Compound, System, Method, Remark, Result
H/Si(001)-(2×1) with unrebonded SB-type steps, "reaction GeH2(g) + H* → GeH3* (insertion in a surface bond) at a surface Si atom at a step's edge, in-plane supercell area 4.73 nm²", transition-state theory on r2SCAN+rVV10, not checked against measurements, log10(k/s⁻¹) from the adsorbed state at 400 °C 10.8; log10(k/s⁻¹) from the adsorbed state at 600 °C 11.2; log10(k/s⁻¹) from the adsorbed state at 800 °C 11.4; log10(k/s⁻¹) from the adsorbed state at 1000 °C 11.6
otherwise H-covered Si(001)-2×1, "reaction F* + H* → HF(g) (recombinative desorption) at the two atoms of one dimer (Si-F and Ge-H), 2.36 nm² cell", transition-state theory on rev-vdW-DF2//r2SCAN+rVV10, r2SCAN+rVV10 missed its lab check on barriers; the products lie above the transition state, "log₁₀ k at 400 °C (barrier crossing, k in s⁻¹) -3.8; log₁₀ k at 600 °C (barrier crossing, k in s⁻¹) 0.1; log₁₀ k at 800 °C (barrier crossing, k in s⁻¹) 2.6; log₁₀ k at 1000 °C (barrier crossing, k in s⁻¹) 4.3"
a-SiO2 with 4.1 surface OH sites per nm², "etch step (*O)SiCl3 + HCl(g) + H2O(g) → *OH + H2O(g) + SiCl4(g) (HCl breaking the last Si-O back bond, with H2O as the proton's relay; once the site has reacted with 2 HCl), at the silicon atom that originally has one 1.61 Å Si-O bond and 2.01, 2.03 and 2.04 Å Si-Cl bonds, losing the 1.61 Å bond, 1.45 nm² per cell", transition-state theory on RPBE//r2SCAN+rVV10, "r2SCAN+rVV10 missed its lab check on barriers; a proton is already shared or passed in the adsorbed state; one patch of a glass that a learned potential made; one site of one small amorphous model; the products lie above the transition state; the surface is metastable, as it has a lower form", log10(k/s⁻¹) for barrier crossing from the adsorbed state at 25 °C -16.9; log10(k/s⁻¹) for barrier crossing from the adsorbed state at 250 °C -4.5